* monoclinic HfO2 (P21/c), Sr on Hf's site next to W on Hf's site, charge -1, spin 1/2, about C1 symmetry, nucleus: Hf with 7 O at 2.03 to 2.24 Å, 3.55 Å from the atom with the most spin: PBEsol on HSE06 geometries (remark: hardly checked against measurements for such a metal; the isotropic part lacks core polarization) isotropic ¹⁷⁷Hf hyperfine coupling a 6.35 MHz, axial ¹⁷⁷Hf hyperfine coupling b (A∥ = a + 2b) 0.43 MHz